When CH3NH2(ads) on Mo(111) is calculated with optB88-vdW//rev-vdW-DF2 (remark: the same calculation in rev-vdW-DF2 missed its lab check), the adsorption energy (negative if bound) is -1.28 eV and the formation energy (against CH4(g), NH3(g) and H2(g)) is -0.25 eV.
We ran HSE06-D3//r²SCAN+rVV10 on InMe3 adsorbed on Si(100)-(2×1), with one H on each dimer atom (coverage 0.85 per nm², intact) (remark: not checked against measurements; at best metastable, as a reacted form is lower in r2SCAN+rVV10) and found that its adsorption energy (negative if bound) is -0.63 eV.
When H2S adsorbed on dried amorphous SiO2, with strained, exposed Si and 1.4 free OH per nm² (coverage 0.69 per nm², intact) is calculated with r²SCAN+rVV10 (remark: this method missed its lab check; one small patch, and a learned potential made the glass; the surface is metastable, as it has a lower form), the adsorption energy (negative if bound) is -0.50 eV.
When ZrCl4 adsorbed on GaN(0001) with NH2 on 3/4 of the top Ga atoms and NH3 on the remaining 1/4 (coverage 0.95 per nm², intact) is calculated with rev-vdW-DF2//r²SCAN+rVV10 (remark: not checked against measurements; the slab has an unscreened polarization field), the adsorption energy (negative if bound) is -1.33 eV.
When WCl5 adsorbed on bare Co(0001) (coverage 1.19 per nm², intact) is calculated with vdW-DF2 (remark: the same calculation in r2SCAN+rVV10 missed its lab check), the adsorption energy (negative if bound) is -2.23 eV.
When hexafluoroacetylacetone (enol) adsorbed on β-Si3N4(0001) with 6.0 NH2 and 6.0 NH per nm² (coverage 0.67 per nm², intact) is calculated with HSE06-D3//r²SCAN+rVV10 (remark: not checked against measurements; at best metastable, as a reacted form is lower in r2SCAN+rVV10), the adsorption energy (negative if bound) is -0.62 eV.
We ran optB88-vdW//rev-vdW-DF2 on F adatom on Ru(0001) precovered with 11.8 O atoms per nm² (1.02 nm² cell) (remark: the same calculation in rev-vdW-DF2 missed its lab check on clean surfaces) and found that its adsorption energy (negative if bound) is -3.47 eV and its change in adsorption energy from the clean surface (positive if weaker) is 0.78 eV.
We ran rev-vdW-DF2 on SiI3OCH(CH2N(CH3)2)(CH3)* on NiSi(111) (Ni/Si termination) (remark: this method missed its lab check) and found that its adsorption energy (negative if bound) is -1.80 eV and its formation energy (against CH4(g), NH3(g), H2O(g), SiH4(g), HI(g) and H2(g)) is -0.16 eV.
We ran r²SCAN+rVV10 on F2 on hydroxyl-covered monoclinic HfO2 (-111) with μ1-OH, bridging OH and H2O densities of 2.3, 2.3 and 2.3 nm⁻², respectively (coverage 0.76 per nm², intact) (remark: not checked against measurements; at best metastable, as a reacted form is lower in r2SCAN+rVV10) and found that its adsorption energy (negative if bound) is -0.35 eV.
When CF2 adsorbate on a bare germanium (100) substrate, p(2×2) buckled-dimer surface (coverage 0.78 per nm², intact) is calculated with RPA@PBEsol//r²SCAN+rVV10 (remark: not checked against measurements), the adsorption energy (negative if bound) is -1.39 eV.
When EtCOOH adsorbed on amorphous Si2N2O with 1.7 NH2, 3.4 OH and 3.4 NH per nm² (coverage 0.85 per nm², intact) is calculated with rev-vdW-DF2//r²SCAN+rVV10 (remark: not checked against measurements; one small patch, and a learned potential made the glass; the surface is metastable, as it has a lower form), the adsorption energy (negative if bound) is -0.90 eV.
When (allyl)(cyclopentadienyl)palladium adsorbed on hydroxylated α-Al2O3(0001), with 15.3 bridging OH per nm² (coverage 0.73 per nm², intact) is calculated with r²SCAN+rVV10 (remark: not checked against measurements), the adsorption energy (negative if bound) is -0.88 eV.
We ran r²SCAN+rVV10//rev-vdW-DF2 on the CH3 adsorbate on a Sc/Si-terminated ScSi(010) slab (bulk axes c < a < b) (remark: the same calculation in rev-vdW-DF2 missed its lab check; the program warned about an electronic state) and found that its adsorption energy (negative if bound) is -2.22 eV and its formation energy (against CH4(g) and H2(g)) is 0.13 eV.
When GeCl4 on hydroxylated monoclinic ZrO2(-111) with 4.5 bridging OH per nm² (coverage 0.75 per nm², intact) is calculated with ωB97M-V//r²SCAN+rVV10 (remark: not checked against measurements; a bond of the surface opens), the adsorption energy (negative if bound) is -2.07 eV.
When cyclo[C(CCH2)CHCHCHCH] adsorbed on Ni-terminated δ-Ni2Si(100) (axes b < a < c) is calculated with RPBE//rev-vdW-DF2 (remark: the same calculation in rev-vdW-DF2 missed its lab check), the adsorption energy (negative if bound) is -1.36 eV and the formation energy (against CH4(g) and H2(g)) is 9.48 eV.
When N,N'-dimethylacetamidine adsorbed on bare Cu(111) (coverage 1.14 per nm², intact) is calculated with r²SCAN+rVV10 (remark: this method missed its lab check), the adsorption energy (negative if bound) is -1.23 eV.